Calculated properties

| Crystal | Symmetry | Case | Theory | Remark | Result |
|---|---|---|---|---|---|
| chlorinated α-Al<sub>2</sub>O<sub>3</sub>(0001) with 5.1 terminal Cl and 5.1 bridging OH per nm² | - | reaction O-H* + AlCl3 → O-AlCl2* + HCl (first ligand exchange), computational cell spanning 1.37 nm^2 | rev-vdW-DF2//r²SCAN+rVV10 | not checked against measurements | binding energy of the reactant to the surface (negative if bound) -0.66 eV; energy of the separated products relative to the separated reactants -0.23 eV; energy of the adsorbed products relative to the separated reactants, prior to desorption -0.37 eV; energy required to desorb the gaseous product 0.14 eV |
| the gas-phase protolysis Ga(C2H5)3 + PH3 → Ga(C2H5)2(PH2) + C2H6 | - | - | transition-state theory with Eckart tunneling on PW6B95-D3(BJ)//ωB97X-D3(BJ) | the same calculation in ωB97M-V missed its lab check on rates | decadic logarithm of the reaction rate constant in cm³ per molecule per second at 100 °C in the high-pressure limit -26.7; decadic logarithm of the reaction rate constant in cm³ per molecule per second at 200 °C in the high-pressure limit -24.0; decadic logarithm of the reaction rate constant in cm³ per molecule per second at 300 °C in the high-pressure limit -22.2; decadic logarithm of the reaction rate constant in cm³ per molecule per second at 400 °C in the high-pressure limit -20.8 |
| monoclinic gallium sesquioxide | - | defect pair of Ge at the Ga position and Zn at the Ga position, charge +1, spin 1/2, on the Ga site with 4 O at a mean 1.84 Å and the Ga site with 4 O at a mean 1.84 Å, about C1 symmetry, nucleus: O with 2 Ga at 1.91 to 2.03 Å and 1 Zn at 2.01 Å, with the most spin | r²SCAN on HSE06 geometries | in a test radical the isotropic part was over 25% off the all-electron value | a<sub>iso</sub>(¹⁷O) -95.7 MHz; ¹⁷O dipolar hyperfine coupling T (A∥ = a<sub>iso</sub> + 2T) -97.1 MHz |
| substitutional Mg on the Ga site near the interface of Si<sub>3</sub>N<sub>4</sub> on the polar faces of Al<sub>0.25</sub>Ga<sub>0.75</sub>N | - | site in Al<sub>0.25</sub>Ga<sub>0.75</sub>N, distance to interface 1 = 3.1 Å, Al<sub>0.25</sub>Ga<sub>0.75</sub>N(0001) metal face next to Si<sub>3</sub>N<sub>4</sub> | TASK | one site in one model; shallow levels aren't counted | stable charge state q for E<sub>F</sub> anywhere in the Al<sub>0.25</sub>Ga<sub>0.75</sub>N band gap -1 e |
| nickel disilicide | Fm-3m | Cu at the Ni position, rich limits from the elemental reference phases or the onset of spontaneous vacancy formation, neglecting secondary compound phases | RPBE on r²SCAN geometries | not checked against measurements | Cu impurity formation energy in the Ni-rich limit, referenced to bulk Cu 1.77 eV; Cu impurity formation energy in the Si-rich limit, referenced to bulk Cu 0.83 eV |
| (111) face of bare rhodium | - | ordered monolayer of the carboxylic acid C12H22O2 (R-COOH → RCOO* + ½ H2, R = undec-10-enyl), surface density 5.36 molecules per nm², 1 in each cell | r²SCAN+rVV10 on rev-vdW-DF2 geometries | this kind of calculation missed its lab check; such changes were mostly too negative | ΔΦ -1.31 eV |
| (Zn, Ge)-codoped w-GaN with Zn on 25% and Ge on 25% of cation sites | - | relaxed lattice parameters and positions (zero stress), one Ga<sub>24</sub>Zn<sub>12</sub>Ge<sub>12</sub>N<sub>48</sub> SQS, no configurational averaging | GGA-PBEsol | the same calculation in r2SCAN+rVV10 missed its lab check | ion-clamped dielectric constant perpendicular to c 6.49; high-frequency dielectric constant parallel to the c axis 6.73 |
| amorphous phase of In-Ga-Zn-O with 5:1:6 cation stoichiometry | - | Zn atom (bonded to 4 O; 3.88 Å from the defect) at an O vacancy (charge 0; the missing O was bonded to 2 In and 2 Zn; nearest metals In at 1.7 Å, Zn at 1.7 Å, In at 2.4 Å, Zn at 2.7 Å and Zn at 3.1 Å) | LAK on r²SCAN geometries | such values missed their lab check; a learned potential made the glass | QCC C_Q for Zn-67 7.5 MHz |
| SiH<sub>4</sub>(ads) → SiH<sub>3</sub>(ads) + H(ads) on TaSi<sub>2</sub>(10-12) (Si termination, I precoverage 6.5 nm⁻²) | - | periodic surface cell of 1.53 square nanometres | harmonic transition-state theory on RPBE//rev-vdW-DF2 | the barrier may be far too high, as the path may not begin at the reactant's lowest pose; the surface itself rearranges; the layer rearranges into a higher form than its reference, and a lower one may exist; the search may have missed a lower arrangement of the layer; getting through the layer probably has a higher barrier | common logarithm of the reaction probability per surface collision from the gas phase at 300 °C, layer blocking not included -19.1 |
| bare GaN (10-10) substrate | - | intact adsorbed SiMe3(NMe2), coverage 1.01 × 10¹⁴ cm⁻² | r²SCAN on r²SCAN+rVV10 geometries | at best metastable, as a reacted form is lower | change in vacuum level on adsorption (after minus before) -1.10 eV |
| boron nitride | F-43m | Cu at the B position, charge +1, spin 3/2, about Td symmetry, nucleus: N with 4 B at 1.55 to 1.57 Å, 3.97 Å from the atom with the most spin, mean of 12 alike | PBEsol on HSE06 geometries | - | isotropic hyperfine parameter A<sub>iso</sub> of ¹⁴N 1.33 MHz; axial part b of the ¹⁴N hyperfine interaction (A∥ = a<sub>iso</sub> + 2b) 0.80 MHz; e²Qq/h (¹⁴N) 0.20 MHz; spin density integrated over the atom's Voronoi cell 0.038 electrons |
| 4H-carborundum | - | Os at the Si position, 4H polytype, charge +2, spin 1, on the quasi-cubic site of Si, about C3v symmetry, nucleus: C with 4 Si at 1.88 to 1.89 Å, 4.8 Å from the atom with the most spin, mean of 3 alike | PBEsol on HSE06 geometries | - | A<sub>iso</sub>(¹³C) 1.47 MHz; dipolar ¹³C hyperfine coupling constant T (A∥ = a<sub>iso</sub> + 2T) 0.69 MHz; spin density integrated over the atom's Voronoi cell 0.011 electrons |